formula, symmetry, system, theory, remark, surface energy γ [J/m2]
TiV3(100), No. 129, d_slab = 6.0 Å, MEAM (force field), -, 2.79
NbRh5In4(101), No. 123, d_slab = 11.9 Å, vdW-DF3-opt2, doubtful: it includes the strain energy of another functional's geometry, 1.92
BiSO3F, P21/m, "(010) surface, 7.1 Å film", LDA, doubtful: it includes the strain energy of another functional's geometry, 0.40
TbIr2B2, Fddd, "(010) surface, 4.6 Å film", MACE-MPA-0 (machine-learned potential), -, 1.79
Ti2Sn, I4/mmm, "(001) surface, 4.5 Å film", HSE06, doubtful: it includes the strain energy of another functional's geometry, 2.57
BaSr2Pd(001), No. 63, d_slab = 10.4 Å, WC, doubtful: it includes the strain energy of another functional's geometry, 0.39
Cs2NaMnH6(11-20), No. 164, d_slab = 9.3 Å, MS0, doubtful: it includes the strain energy of another functional's geometry, 0.25
CaPtAuAl2, P4/nmm, "(100) surface, 4.3 Å film", PBEsol, -, 1.10
Hf4CN3, P4/mmm, "(110) surface, 9.1 Å film", r2SCAN, -, 1.67
La6IrCo(10-10), No. 148, d_slab = 5.9 Å, vdW-DF-C09, doubtful: it includes the strain energy of another functional's geometry, 0.81
ZrTiAg(100), No. 129, d_slab = 10.4 Å, SevenNet-l3i5 (machine-learned potential), -, 1.34
CuGe2As3(010), No. 44, d_slab = 5.9 Å, HSE06, doubtful: it includes the strain energy of another functional's geometry, 0.68
Y2AuP2O(110), No. 12, d_slab = 7.7 Å, SG4, doubtful: it includes the strain energy of another functional's geometry, 1.20
PuRu(110), No. 221, d_slab = 9.4 Å, LDA, doubtful, 1.43
HgTl4S2(100), No. 2, d_slab = 7.8 Å, HISS+SOC, doubtful: it includes the strain energy of another functional's geometry, 0.16
Mg3ZnAl3Ge2, P-62m, "(10-10) surface, 17.5 Å film", PBEsol, -, 0.86
TaPd2Cu(110), No. 123, d_slab = 10.0 Å, PBEsol, -, 2.19
CaVGe3(10-10), No. 194, d_slab = 10.6 Å, PET-OMAD-S (machine-learned potential), -, 0.92
Ba3LaO4(010), No. 12, d_slab = 3.8 Å, SevenNet-0 (machine-learned potential), -, 0.29
Ga3AlN2As2, Cm, "(010) surface, 3.5 Å film", HSE06, doubtful: it includes the strain energy of another functional's geometry, 0.03
MgZn6Ga2(010), No. 71, d_slab = 14.9 Å, HSE06, doubtful: it includes the strain energy of another functional's geometry, 0.81
TiVN(100), No. 129, d_slab = 6.0 Å, r2SCAN, -, 2.93
InAl3PAs3(11-20), No. 156, d_slab = 6.1 Å, HSE06, -, 0.70
half-Heusler VRuSb(110), -, d_slab = 10.6 Å, r2SCAN, -, 1.83
La3Rh2PtSn3(10-10), No. 189, d_slab = 6.5 Å, vdW-DF2, doubtful: it includes the strain energy of another functional's geometry, 0.84
CoPt2(001), No. 63, d_slab = 3.8 Å, optPBE-vdW, doubtful: it includes the strain energy of another functional's geometry, 2.11
CaCo2BP(100), No. 107, d_slab = 3.6 Å, LDA, doubtful: it includes the strain energy of another functional's geometry, 2.27
PdCu3(10-10), No. 194, d_slab = 9.0 Å, MACE-MPA-0 (machine-learned potential), -, 1.35
Fe2Pd8Au(001), No. 12, d_slab = 11.8 Å, MACE-MPA-0 (machine-learned potential), -, 1.76
TaMoO4, I41md, "(100) surface, 6.9 Å film", r2SCAN, -, 1.30
IrPTe(001), No. 61, d_slab = 12.2 Å, rev-vdW-DF2, doubtful: it includes the strain energy of another functional's geometry, 0.93
La2CuZnSi2(11-20), No. 187, d_slab = 6.2 Å, AM05, doubtful: it includes the strain energy of another functional's geometry, 1.51